DFT results

We ran HSE06 on a neutral V_H center in LiBaOH [P4/nmm, No. 129] (32-site supercell) and found that its calculated largest E_g near the Fermi energy is 2.359 eV, its calculated electronic gap between occupied and empty levels is 1.140 eV, its net spin magnetisation per cell is 1 μB and its highest spin magnetic moment among all atomic sites is 0.013 μB.
When a P_O center (next to 4 Sc) in scandium dioxide [C2/m, No. 12] (1 out of 16) is calculated with GW (G0W0@r²SCAN), the calculated largest E_g near the Fermi energy is 2.213 eV and the calculated electronic gap between occupied and empty levels is 2.213 eV.
When a S_Se center in Cs₂NbSeCl₅ [I4mm, No. 107] (1 out of 4) is calculated with PBEsol, the calculated largest E_g near the Fermi energy is 1.565 eV and the calculated electronic gap between occupied and empty levels is 1.565 eV.
When a neutral Hᵢ center in RbMgBiCl₆ [P312, No. 149] (27-site supercell) is calculated with M08-SO (remark: doubtful), the calculated largest E_g near the Fermi energy is 4.116 eV.